DFT-HSE06 run on CuAgF6 [R-3], ε_biax = -1.2% in the (11-20) plane finished: wavenumber of the lowest-lying optical phonon at the Brillouin zone centre (negative if imaginary) = 128.0 cm⁻¹